Task: estimate the HSE06 on r2SCAN geometries result for a Zn atom (bonded to 4 O; 3.68 Å from the defect) at an O vacancy holding two H (charge +2; as one H on metal and a hydroxyl; the missing O was bonded to 2 In and 2 Zn; nearest metals In at 1.9 Å, In at 2.1 Å, Zn at 2.4 Å, Zn at 3.1 Å and Ga at 3.6 Å) in amorphous InGaZnO4 of low density (5.53 g/cm³) (remark: such values missed their lab check; a learned potential made the glass).
Answer: quadrupole coupling C_Q of ⁶⁷Zn 40.9 MHz

Q: What does HSE06 on r2SCAN geometries give for a Zn atom (bonded to 4 O; to 5 O without the defect; 2.59 Å from the defect) at an O vacancy (charge 0; the missing O was bonded to 2 In and 2 Zn; nearest metals Zn at 1.5 Å, In at 1.9 Å, In at 2.4 Å, Zn at 2.6 Å and Zn at 3.0 Å) in amorphous In-Zn-O with In:Zn = 1:3 (remark: such values missed their lab check; a learned potential made the glass; it may ionize in a larger cell; includes a lasting rearrangement of the glass)?
A: The quadrupole coupling C_Q of ⁶⁷Zn is 22.2 MHz.

Task: estimate the r2SCAN with semicore states result for a Zn atom (bonded to 4 O at 1.94 to 2.03 Å) in amorphous In-Ga-Zn oxide (In:Ga:Zn = 1:1:2) (defect-free, quenched sample 2) (remark: such values missed their lab check; a learned potential made the glass).
Answer: quadrupole coupling C_Q of ⁶⁷Zn 23.5 MHz